With BEEF-vdW, we obtain for LaCu2Zn2 (space group I4/mmm) an elastic tensor component C33 of 80.61 GPa, an elastic tensor component C44 of 28.84 GPa, a Hill-averaged Poisson ratio of 0.408, a polycrystalline longitudinal sound velocity of 3.527 km/s, a transverse elastic wave velocity in the polycrystal of 1.391 km/s and an elastic Debye temperature θD of 175.5 K.

Calculations on tetragonal CaRh2Zn2B (space group P4/mmm, #123) with PBEsol yield an elastic tensor component C33 of 189.7 GPa, an elastic tensor component C44 of 44.96 GPa, a ħω_p (directional average) of 4.115 eV, an ωp (basal plane) of 4.038 eV, an ωp ∥ c of 4.265 eV and a (ρλ)_avg over directions of 15.59 10⁻¹⁶ Ω m².